We ran rev-vdW-DF2 on the reaction Ti(cyclo[CCHCHCHCHCH])(C6H6)* → Ti(C6H6)* + cyclo[CCHCHCHCHCH]* on Si-terminated C49-TiSi2(021) (axes a < c < b) (remark: this method puts whole depositions too far uphill) and found that its ΔE of reaction with adsorbates at infinite separation is -1.10 eV. We ran RPBE//rev-vdW-DF2 on the surface reaction Al(N(CH3)2)2Cl(ads) → Al(N(CH3)2)2(ads) + Cl(ads) on Al3Ta(110) with Al termination (remark: this method puts whole depositions too far uphill) and found that its ΔE of reaction with adsorbates at infinite separation is 0.43 eV. When the reaction TaN* → Ta* + N* on N-terminated ε-TaN(10-11) is calculated with r2SCAN+rVV10//rev-vdW-DF2 (remark: this method puts whole depositions too far uphill), the ΔE of reaction with adsorbates at infinite separation is 1.41 eV. We ran optB88-vdW//r2SCAN+rVV10 on the reaction O-H* + MoCl5 → O-MoCl4* + HCl on amorphous WO3 with 4.1 OH per nm² (a model of tungsten's native oxide) (1.46 nm² cell) (remark: not checked against measurements; one patch of a glass that a learned potential made) and found that its reaction energy from the separated reactants to the adsorbed products is -0.39 eV, its ΔE_rxn (separated reactants → separated products) is 0.02 eV, its ΔE_rxn (separated reactants → separated products, surface annealed) is -0.06 eV and its ΔE_des (gaseous product) is 0.40 eV. We ran rev-vdW-DF2 on the reaction CH2C(CH)N* → CHC(CH)N* + H* on Mo(111) (remark: not checked against measurements) and found that its ΔE of reaction with adsorbates at infinite separation is -0.22 eV. We ran rev-vdW-DF2 on the reaction Ti(NH3)Cl* → Ti(NH2)Cl* + H* on N/Ti-terminated TiN(100) (remark: this method puts whole depositions too far uphill) and found that its ΔE of reaction with adsorbates at infinite separation is -0.81 eV. When the etch step (*Si)2(*SiH)SiF + HF(g) + H2O(g) → (*Si)2SiF2 + *SiH2 + H2O(g) (HF breaking the Si-Si dimer bond, with H2O as the proton's relay; doped with As; As in place of a subsurface Si, two bonds from the site) on Si(100)-(2×1):H with one H per dimer atom (1.18 nm² cell) is calculated with HSE06-D3(BJ)//r2SCAN+rVV10 (remark: not checked against measurements; a state is metallic, and so sensitive to the k-mesh; for very heavy doping, and the dopant's effect is uncertain by about 0.1 eV; its electronic state is in doubt), the ΔE (separated reactants → separated products) is -1.24 eV, the relative energy of the adsorbed product state (separated reactants = 0) is -1.44 eV and the E_des of the gaseous product is 0.20 eV. When Si3H8(ads) → SiH3SiHSiH3(ads) + H(ads) on Si-terminated Mo3Si(110) is calculated with r2SCAN+rVV10//rev-vdW-DF2 (remark: not checked against measurements; an adsorbate has partly split), the ΔE of reaction with adsorbates at infinite separation is -0.28 eV. When the reaction C2* → 2 C* on Al-terminated θ-CuAl2(001) is calculated with r2SCAN+rVV10//rev-vdW-DF2 (remark: not checked against measurements), the ΔE of reaction with adsorbates at infinite separation is 0.33 eV. We ran optB88-vdW//rev-vdW-DF2 on the reaction cyclo[CH2CH2CH2CH2CH2]* → cyclo[CH2CH2CH2CH2CH]* + H* on Si-terminated ZrSi2(021) (axes c < a < b) (remark: not checked against measurements) and found that its ΔE of reaction with adsorbates at infinite separation is -0.66 eV. When the reaction SiH2CH3* → SiH2* + CH3* (decomposition of an adsorbed fragment; the group's CH3 moves to a surface Si atom that is three or more bonds from its site, and its Si atom bonds to a surface Ge atom that is two bonds from its site) at the two atoms of one dimer (Si-SiH2CH3 and Si-H) on otherwise clean Si0.5Ge0.5(001)-2×1, strained to the lattice of Si (−2.0%) (2.36 nm² cell) is calculated with rev-vdW-DF2//r2SCAN+rVV10 (remark: not checked against measurements; a state with two lone dangling bonds may have a lower, spin-polarized form; one random arrangement of the alloy), the energy change of the reaction is 0.12 eV. When CH3N(CH2)CHC(CH2)O* + O* -> CH2N(CH2)CHC(CH2)O* + OH* on Cu (111) is calculated with RPBE//rev-vdW-DF2 (remark: not checked against measurements), the ΔE of reaction with adsorbates at infinite separation is 0.24 eV. When the reaction O-H* + HfI4 → O-HfI3* + HI (first ligand exchange) on hydroxylated monoclinic HfO2(-111) with 2.3×10¹⁴ cm⁻² terminal and 2.3×10¹⁴ cm⁻² bridging OH groups (1.31 nm² cell) is calculated with HSE06-D3(BJ)//r2SCAN+rVV10 (remark: not checked against measurements), the ΔE_rxn from the separated reactants to the separated products is -1.94 eV, the ΔE_rxn from the separated reactants to the separated products, at the most favourable site found is -2.58 eV, the energy change from separated reactants to products still adsorbed on the surface is -2.79 eV and the desorption energy of the volatile product is 0.86 eV. When the reaction of adsorbed TiBr4 with adsorbed AlH2 to give adsorbed AlH2Br and adsorbed TiBr3 on Al-terminated γ-TiAl(110) is calculated with RPBE//rev-vdW-DF2 (remark: this method puts whole depositions too far uphill; a bond is so stretched that an adsorbate may be little more than its pieces; may include the slab's own magnetism), the ΔE of reaction with adsorbates at infinite separation is -0.27 eV. We ran rev-vdW-DF2 on splitting of CCHC(CHC)CHC* into co-products CCHCCHC* and CHC* on the (111) face of nickel (remark: not checked against measurements) and found that its ΔE of reaction with adsorbates at infinite separation is 0.28 eV. We ran rev-vdW-DF2 on H loss from adsorbed CH3N to give CH2N* and H* on β-Mo2N(001) with Mo/N termination (remark: not checked against measurements) and found that its ΔE of reaction with adsorbates at infinite separation is -0.19 eV. When the reaction NH3* + Cl* → NH2* + HCl* on Si-terminated IrSi(011) (axes b < a < c) is calculated with optB88-vdW//rev-vdW-DF2 (remark: not checked against measurements), the ΔE of reaction with adsorbates at infinite separation is 1.29 eV. When the dissociation of adsorbed WO2 into adsorbed WO and O on W(110) is calculated with r2SCAN+rVV10//rev-vdW-DF2 (remark: this method puts whole depositions too far uphill), the ΔE of reaction with adsorbates at infinite separation is 0.16 eV. When the etch step (*C)3SiF + H(g) → Si-H-C, with the radical bridging the two atoms whose bond has parted (H• breaking the Si-C back bond, from the C side) on 4H-SiC(0001) with a single fluorine atom chemisorbed on each first-layer Si atom (0.98 nm² cell) is calculated with RPBE//r2SCAN+rVV10 (remark: not checked against measurements; on the hexagonally stacked one of this polytype's two terraces), the product energy relative to the separated reactants is 1.13 eV. We ran rev-vdW-DF2 on the reaction cyclo[CH(SiCl3)CHCHCHCH]* → cyclo[CH(SiCl2)CHCHCHCH]* + Cl* on Si-terminated hexagonal MoSi2(10-11) (remark: not checked against measurements) and found that its ΔE of reaction with adsorbates at infinite separation is -1.04 eV. We ran RPBE//rev-vdW-DF2 on the H2O(a) + O(a) → 2 OH(a) step at the Al3Ti(110) surface terminated by Al atoms (remark: not checked against measurements) and found that its ΔE of reaction with adsorbates at infinite separation is -0.26 eV. When splitting of CH3C(O)CC(CH3)O* into co-products CH3C(C)O* and CH3CO* on the (111) face of iridium is calculated with optB88-vdW//rev-vdW-DF2 (remark: not checked against measurements), the ΔE of reaction with adsorbates at infinite separation is -0.17 eV. We ran optB88-vdW//r2SCAN+rVV10 on the reaction O-[C5H13O2Si]* + MoO2Cl2 → O-MoO2Cl* + [C5H13O2Si]Cl at a full inhibitor layer of trimethoxy(propyl)silane (bound by Si(nPr)(OMe)3 + H* → SiC5H13O2* + CH4O; 1.6 per nm²), less one molecule per cell, on a-Ta2O5 (4.7 OH/nm²) (1.27 nm² cell) (remark: not checked against measurements; one patch of a glass that a learned potential made; the separated products may be too high; the slab has a lower form) and found that its ΔE_rxn (separated reactants → separated products) is 0.76 eV. When the reaction O-H* + HfCl4 → O-HfCl3* + HCl at a full inhibitor layer of aniline (bound by aniline + OH* → C6H6N* + H2O; 4.3 per nm²), less one molecule per cell, on amorphous InGaZnO4 with 6.9 OH per nm² (1.16 nm² cell) is calculated with optB88-vdW//r2SCAN+rVV10 (remark: not checked against measurements; one patch of a glass that a learned potential made; the slab has a lower form), the ΔE_rxn (separated reactants → separated products) is -0.42 eV. We ran RPBE//rev-vdW-DF2 on surface decomposition of Al(C2H5)* to Al* + C2H5* on the mixed Al/Ir termination of IrAl(110) (remark: this method puts whole depositions too far uphill) and found that its ΔE of reaction with adsorbates at infinite separation is 1.09 eV. When splitting of CH2C(CH2)CO* into co-products CH2CCH2* and CO* on the (0001) face of ruthenium is calculated with r2SCAN+rVV10//rev-vdW-DF2 (remark: not checked against measurements), the ΔE of reaction with adsorbates at infinite separation is -0.52 eV. When SiClN(CH3)2(ads) → SiN(CH3)2(ads) + Cl(ads) on Si-terminated NiSi2(111) is calculated with optB88-vdW//rev-vdW-DF2 (remark: not checked against measurements), the ΔE of reaction with adsorbates at infinite separation is -0.20 eV. We ran r2SCAN+rVV10//rev-vdW-DF2 on dissociation of adsorbed SiBrCl2 into SiCl2* and Br* on Si-terminated t-WSi2(112) (tetragonal) (remark: not checked against measurements) and found that its ΔE of reaction with adsorbates at infinite separation is -0.51 eV. When the reaction HfCl4 → HfCl3* + Cl* at a full inhibitor layer of butanethiol (bound by BuSH → C4H9S* + ½ H2; 5.4 per nm²), less one molecule per cell, on bare Pt(111) (1.67 nm² cell) is calculated with rev-vdW-DF2//r2SCAN+rVV10 (remark: not checked against measurements; the inhibitors move aside, over an unknown barrier), the reaction energy from the separated reactants to the adsorbed products is -0.60 eV. We ran RPBE//rev-vdW-DF2 on the reaction Rh(hfac)(CO)2* + O* → Rh(CF3C(O)CC(CF3)O)(CO)2* + OH* on Rh(111) (hfac: hexafluoroacetylacetonate) (remark: this method puts whole depositions too far uphill) and found that its ΔE of reaction with adsorbates at infinite separation is 0.55 eV. We ran rev-vdW-DF2//r2SCAN+rVV10 on the reaction H* + H* → H2(g) (recombinative desorption; both atoms leave one Ge atom) with both atoms from the first of two neighbouring top atoms that aren't dimerised (GeH-H and GeH-H) on H-covered Ge(001)-2×1 (2.56 nm² cell) (remark: not checked against measurements) and found that its energy of reaction to the separated products is 0.57 eV and its ΔEr to the adsorbed product state, prior to desorption is 0.73 eV. When CH3CH(CH)CH3(ads) → CH3CH(C)CH3(ads) + H(ads) on CoAl(110) with mixed Al/Co termination is calculated with rev-vdW-DF2 (remark: not checked against measurements), the ΔE of reaction with adsorbates at infinite separation is -0.76 eV.